InNpO₄(OH)₂ (No. 2) by HSE06 => calculated E_g (direct) 3.13 eV, calculated E_g (with SOC) 2.87 eV, calculated minimum vertical band gap in the presence of SOC 2.87 eV
Ra2NiNpO6 (Fm-3m) by r2SCAN+U => calculated E_g (direct) 2.35 eV, calculated E_g (with SOC) 2.06 eV
CoZr2S4 (Cm) by HSE06 => calculated E_g (direct) 0.99 eV
NiCoCrO₄ (No. 76) by HSE06 => calculated E_g (direct) 3.23 eV
Cs₃NaAg₂F₉ (No. 164) by r2SCAN => calculated E_g (direct) 0.52 eV
Fe₁₅O₁₆ (No. 12) by HSE06 => calculated E_g (direct) 2.10 eV
Na₃UF₇ (No. 8) by r2SCAN+U => calculated E_g (direct) 2.03 eV, calculated E_g (with SOC) 1.77 eV
C₁₀H₆AgNO₂ (No. 15) by r2SCAN+rVV10 => calculated E_g (direct) 1.81 eV
Cs2BeCrS4 (Fddd) by HSE06 => calculated E_g (direct) 2.23 eV
α-Mg2P2O7 (P21/c) by HSE06 => calculated E_g (direct) 7.33 eV, calculated E_g (with SOC) 7.28 eV
YbAl₂As₂O₇ (No. 155) by HSE06 => calculated E_g (direct) 2.28 eV, calculated E_g (with SOC) 1.64 eV, calculated minimum vertical band gap in the presence of SOC 1.64 eV
NaCuZrSe₂S (No. 63) by HSE06 => calculated E_g (direct) 1.13 eV, calculated E_g (with SOC) 1.03 eV
C₁₄H₂₀N₂O₃ (No. 5) by HSE06 => calculated E_g (direct) 4.90 eV, calculated E_g (with SOC) 4.85 eV
Rb2Ti(BO3)2 (R-3m) by HSE06 => calculated E_g (direct) 3.59 eV, calculated E_g (with SOC) 3.59 eV
CsInO₂ (No. 33) by r2SCAN => calculated E_g (direct) 2.54 eV
K2BaRuO4 (I-4m2) by HSE06 => calculated E_g (direct) 1.59 eV